Compound & Symmetry & Case & Theory & Remark & Result \\
\hline
m-zirconia & - & Ca-N pair (Ca_Zr–N_O) & PBE0 & - & (+3/+2) CTL above the VBM 1.61 eV; (+2/+1) CTL above the VBM 2.25 eV \\
amorphous As11Sb13Te18.2Se57.8 & - & - & DFT-HSE06 & a learned potential made the glass; the network and its density may be an artifact of the potential & calculated band gap (tail states excluded) 1.765 eV \\
rhombohedral Na4LiCe3Se8 (sodium lithium cerium selenide) & R-3m & - & DFT-HSE06 & - & maximum absolute local magnetic moment on Ce (atomic-sphere integration) 1.00 μ_B \\
monoclinic KCrV2O7 (potassium chromium vanadium oxide) & P2/c & - & r2SCAN with spin–orbit coupling & - & MAE/V 0.036 MJ/m³; magnetic anisotropy energy (MAE) 0.030 meV per magnetic atom \\
Mg2GeO4(110) [Fd-3m] on BaTiO3(010) [Amm2] & - & - & r2SCAN+rVV10 & - & interface dipole (ID) 0.57 eV \\
orthorhombic Ag5Au6Ge (silver gold germanide) & Immm & - & DFT-r2SCAN & - & asymmetry parameter of the electric field gradient at Ge 0.08 \\
MgBeS2 & Cm & - & DFT-r2SCAN & signs depend on the cell's orientation & second-order nonlinear coefficient d32 -0.82 pm/V \\
rhombohedral Na3Tl3IrO8 (sodium thallium iridium oxide) & R-3m & 193Ir Mössbauer parameters & DFT-r2SCAN & - & nuclear quadrupole splitting of Ir 2.75 mm/s; EFG Vzz (Ir) 17.8 ×10²¹ V/m²; asymmetry parameter of the electric field gradient at Ir 0.00 \\
monoclinic AuAs2 (gold arsenide) & C2/c & 197Au Mössbauer parameters & DFT-r2SCAN & - & nuclear quadrupole splitting of Au 3.59 mm/s; EFG Vzz (Au) 33.7 ×10²¹ V/m²; asymmetry parameter of the electric field gradient at Au 0.15 \\
monoclinic sodium yttrium sulfate (NaY(SO4)2) & P21/m & for T = 300 K & DFT-r2SCAN & - & κph ∥ a 2.6 W/m-K \\
Y3WB7 & Cmcm & - & r2SCAN with spin–orbit coupling & The undoped crystal's own electrons and holes change the coefficient by 10 μV/K or more up to 10²¹ per cm³ at 300 K, up to 10²¹ at 600 K and up to 10²¹ at 900 K, and the second set's often at heavier doping and lower temperature too. Those values, of which some even have their sign reversed, hang on the overlap, and on giving electrons and holes the same relaxation time. r2SCAN can close a real gap. HSE06 gives these bands no gap & b-axis Seebeck coefficient αb (undoped, T = 600 K) -9 μV K⁻¹; b-axis Seebeck coefficient αb (undoped, T = 900 K) -13 μV K⁻¹ \\
cubic Ba8BiP4 (barium bismuth phosphide) & F-43m & - & r2SCAN+rVV10 & - & atomic volume 48.0 Å³/atom \\